interstitial H near the interface of pseudomorphic Ge on Si(001), 6.8 Å into the Si from interface 1, bonded to 2 Si at charge +1, bonded to 1 Si at charge -1 by HSE06 (remark: one site in one model; one charge is only metastable; this method missed its lab check) → vertical transition level relative to the Ge valence band maximum, q = 0 → +1 -0.08 eV, E_relax after vertical transition (0 → +1) 0.05 eV, mass-weighted structural difference between the equilibrium geometries in charge states +1 and 0 0.8 amu^½ Å